Calculated properties

* ordered AlP0.5Sb0.5 (C2/m, #12), with the lattice vectors of Ga2PSb: BEEF-vdW calculated VBM–CBM gap 0.0 eV
* BaS (P63/mmc): evGW0@PBEsol calculated VBM–CBM gap 3.3 eV [measured: BaS (Fm-3m): band gap = 4.0 eV]
* Mg2Zn3S4Te (R3m, #160): HSE06 hybrid DFT calculated VBM–CBM gap 1.1 eV
* ScPtRhIn (F-43m, #216): HSE06 hybrid DFT calculated VBM–CBM gap 0.0 eV
* In2GaAsSb2 (P-4m2, #115): HISS calculated VBM–CBM gap 0.6 eV
* Lu5YO9 (P31m, #157), with the lattice vectors of La5YO9: HSE06 hybrid DFT calculated VBM–CBM gap 4.4 eV
* half-Heusler ScAuSn (F-43m), at 4 GPa: AM05 calculated VBM–CBM gap 0.2 eV
* ScGaAlN3 (P3m1, #156), +1% strain along the [1-100] axis, no transverse cell relaxation: DFT-LDA calculated VBM–CBM gap 1.2 eV
* RbBrF6 (R-3m): TM calculated VBM–CBM gap 3.8 eV
* rutile MoO2 (P42/mnm, #136): LDA+U calculated VBM–CBM gap 0.0 eV
* Mo: HISS calculated VBM–CBM gap 0.0 eV [measured: band gap = 0 eV (a metal, no gap)]
* Sr2Cu2MgO2S2 (I4/mmm, #139): HISS calculated VBM–CBM gap 3.5 eV
* Rb4SSe (R-3m), on the lattice of K4SSe: HSE06 hybrid DFT calculated VBM–CBM gap 3.2 eV
* Pb4Cd2S3Se3 (C2/m), +2.25% uniaxial strain along [010]: HSE06 hybrid DFT calculated VBM–CBM gap 0.9 eV
* CuAl2-type AgIn2, (001)-plane biaxial strain: -2%: r2SCAN meta-GGA calculated VBM–CBM gap 0.0 eV [measured: unstrained AgIn2 (C16, I4/mcm): band gap = 0 eV (a metal, no gap)]
* HgGaAlS3Se (P1, #1), (010)-plane biaxial strain: -3%: HISS calculated VBM–CBM gap 2.9 eV
* Sn3C (P-3m1, #164): HSE12s calculated VBM–CBM gap 0.0 eV
* Hf2Se3Te (Cm): rVV10 calculated VBM–CBM gap 0.0 eV
* ordered Ta1.5Nb1.5Ir (R32, #155): r²SCAN+rVV10 calculated VBM–CBM gap 0.0 eV
* ordered Ga0.75Al0.25As (R3m, #160), with the lattice vectors of Ga3AlP4: SG4 calculated VBM–CBM gap 1.0 eV [measured: Ga0.75Al0.25As (alloy, F-43m): band gap = 1.81 eV (film, 300 K, direct, reflectivity)]
* EuZn3In (I4mm, #107): PBEsol+SOC calculated VBM–CBM gap 0.0 eV
* WAlO4 (C2/m, #12), biaxially strained by +1% in the (010) plane, cell otherwise fixed: r²SCAN-L calculated VBM–CBM gap 1.3 eV
* MgCd4S3Te2 (R3m, #160): r2SCAN meta-GGA calculated VBM–CBM gap 0.6 eV
* HfTiMoPd (F-43m, #216): DFT (PBEsol) calculated VBM–CBM gap 0.0 eV